Calculated properties

Formula	Space group	Theory	Bulk modulus [GPa]
tetragonal InPb2Sb	I-42d	r2SCAN+rVV10	31